Calculated properties

Formula; Space group; Theory; Remark; Result
TiVCr; Cmcm, No. 63; r²SCAN; -; E_f 0.07 eV/atom
CuSiAsS; R3m; r²SCAN; -; "bulk-to-shear modulus ratio 1.86; longitudinal speed of sound 5.78 km/s; transverse sound velocity 3.24 km/s; Debye sound velocity v_D 3.60 km/s; Debye temperature θ_D 402 K; amorphous limit of the lattice thermal conductivity 0.96 W/mK"
Ba₁₀LaBi₉O₃₀; P1̄, No. 2; r²SCAN; -; "average Ba Bader charge 1.60 e; average La Bader charge 2.11 e; average Bi Bader charge 2.29 e; average O Bader charge -1.29 e"
Rb₆InP₃S₁₄; C2/c, No. 15; HSE06; -; calculated energy band gap 3.06 eV
Ba₆ON₂F₃; C2/m, No. 12; r²SCAN; -; "bare intraband plasma frequency ħω_p 2.72 eV; lowest of the three principal unscreened plasma energies 2.67 eV; lowest plasmon energy 1.26 eV; transparency bandwidth above the plasmon resonance 0.94 eV; total solar absorptance of an opaque surface 73 %; visible light transmittance of a 10 nm film 86 %"
Ti₃CP; Cmcm, No. 63; r²SCAN; -; "plasma frequency 3.12 eV; root-mean-square Fermi velocity 3.23 ×10⁵ m/s; product of resistivity and mean free path 17.5 ×10⁻¹⁶ Ω m²; smallest principal plasma frequency 2.38 eV; largest intraband plasma frequency 3.97 eV; product of bulk resistivity and mean free path (ρ_0λ) along the optimal axis 11.0 ×10⁻¹⁶ Ω m²"
TiTaW; P3m1, No. 156; r²SCAN; -; bulk elastic modulus 201 GPa
HfTiRh; P4/nmm; r²SCAN; -; "Hf 5d PDOS at E_F (states/eV/Hf atom) 0.44; Ti 3d PDOS at E_F (states/eV/Ti atom) 0.56; Rh 4d PDOS at E_F (states/eV/Rh atom) 0.36"
Zr₅TaC₆; C2/m, No. 12; r²SCAN; metallic, and in good metals electrons carry most of the heat; "electronic part of the thermal conductivity at 300 K derived from the electrical resistivity via the W–F law 42 W/mK; bulk-to-shear modulus ratio 1.31; longitudinal speed of sound 8.05 km/s; transverse sound velocity 4.95 km/s; Debye sound velocity v_D 5.47 km/s; Debye temperature θ_D 698 K; amorphous limit of the lattice thermal conductivity 1.8 W/mK"
AuICl4; C2/c; r2SCAN+rVV10; -; "V_zz(I) 195 ×10²¹ V/m²; η of the EFG at I 0.02; magnitude of C_Q(I) 3250 MHz; max. NQR freq. (I) 975 MHz"
MgPdZn6; C2/m; r²SCAN; elastically unstable; elastic constant C46 12.9 GPa
K₃Cd₂ZnF₉; P3̄m1, No. 164; r2SCAN shifted to the HSE06 gap; -; "refractive index n (λ → ∞) 1.47; high-frequency dielectric constant 2.16; 589 nm refractive index 1.48; optical birefringence (λ → ∞) 0.000; birefringence at 589 nm 0.000; reciprocal dispersive power 79"